Task: estimate the r²SCAN result for In6AuAg2 in I4/mmm, tetragonal.
Answer: shear modulus μ 18 GPa and modulus of elasticity 49 GPa

Task: estimate the r2SCAN+rVV10 result for Zn2AgPd3Te2 in Pmma, orthorhombic.
Answer: cell volume per atom 18 Å3/atom

Task: estimate the PBE result for NiAgF3 in Pnma, orthorhombic.
Answer: E_form -1.4 eV/atom

Task: estimate the r2SCAN+rVV10 result for Pb2TlCsF6 in R3, rhombohedral.
Answer: cell volume per atom 20 Å3/atom

Q: What does r2SCAN+U give for Rh2CrFeO6 in R3, rhombohedral?
A: The E_form is -1.5 eV/atom.

Q: What does r²SCAN give for ZrFeO3F2 in C2/c, monoclinic?
A: The E_form is -2.8 eV/atom.

Q: What does a learned potential, on a structure that the potential relaxed and DFT didn't give for Bi3CuSm5 in Pnma, orthorhombic?
A: The volume after relaxation with a machine-learning interatomic potential instead of DFT is 29.10 Å3/atom, the MLFF formation energy E_form of the MLFF-optimised structure without DFT re-optimisation is -0.788 eV/atom and the energy relative to competing phases from a machine-learning potential, on a geometry optimized with the potential but not with DFT is 62 meV per atom.

Task: estimate the PBE result for CoVP in Pnma, orthorhombic.
Answer: E_form -0.8 eV/atom